Simulation summary

orthorhombic AlInPAs (space group No. 25); DFT-PBEsol; computed min. direct gap: 1.027 eV
trigonal Hf₅TaNbC₃ (hafnium tantalum niobium carbide) (space group No. 156); MACE-MPA-0 (machine-learned potential); formation energy from the elements: -0.44 eV atom⁻¹
tetragonal HfTa₂Zn₃ intermetallic (space group No. 123); hybrid DFT (HSE06); computed band gap: 0.00 eV
monoclinic AgHfNbC (silver hafnium niobium carbide) (space group No. 10); DFT-PBEsol; electronic DOS in a window of about ±0.2 eV centered on the Fermi energy: 0.355 states/eV per atom; polycrystalline shear modulus in the Voigt-Reuss-Hill approximation: 88.75 GPa; Young's modulus (Voigt–Reuss–Hill average): 223.9 GPa; Hill-averaged Poisson ratio: 0.261; speed of sound (longitudinal, polycrystalline): 5.118 km/s; aggregate shear-wave velocity V_S: 2.910 km/s
cubic PuAl₃ intermetallic (space group No. 221), (001) biaxial strain, ε = +4.5%; DFT (LDA); computed band gap: 0.00 eV
tetragonal CaCuAs (calcium copper arsenide) (space group No. 129); DFT (r2SCAN); E − E(P63/mmc): 94.09 meV per atom
cubic MoNi₇ intermetallic (space group No. 225), (001) biaxial strain, ε = -4.5%; DFT-PBEsol; magnetic moment: 0.14 μB per atom
L12 Pt3Sn (space group Pm-3m); hybrid DFT (HSE06); computed band gap: 0.00 eV
KBaP (space group F-43m), +2.4% biaxial strain in the (110) plane; DFT-PBEsol (remark: doubtful); hole effective mass (harmonic mean over directions): 1.249 m_e
cubic V₁₂SnAs₃ (vanadium tin arsenide) (space group No. 202); DFT (r2SCAN); cell volume per atom: 13.6 A^3/atom
tetragonal Hf₂Pr₂O₅S₂ (space group No. 139); MACE-MPA-0 (machine-learned potential); polycrystalline shear modulus in the Voigt-Reuss-Hill approximation: 51.40 GPa; Young's modulus (Voigt–Reuss–Hill average): 136.2 GPa; single-crystal elastic constant C11: 217.2 GPa; single-crystal elastic constant C12: 82.20 GPa; single-crystal elastic constant C13: 96.97 GPa; single-crystal elastic constant C33: 181.7 GPa
monoclinic C₁₄H₄S₁₂ (space group No. 4); HSE06+D3; computed band gap: 2.20 eV
tetragonal Mo₃Pt₅ intermetallic (space group No. 123); DFT (r2SCAN); formation energy from the elements: -0.33 eV atom⁻¹
monoclinic CaSO₃ (calcium sulfite) (space group No. 14); DFT-PBEsol (remark: doubtful); electron effective mass: 1.32 m_e
monoclinic SrScAgTe₃ (strontium scandium silver telluride) (space group No. 11); DFT-PBEsol (remark: doubtful: the gap is so narrow that the bands may be inverted); hole effective mass (harmonic mean over directions): 0.256 m_e
cubic NbPd₇ intermetallic (space group No. 225), pressure: 3 GPa; DFT (r2SCAN); cell volume per atom: 14.9 A^3/atom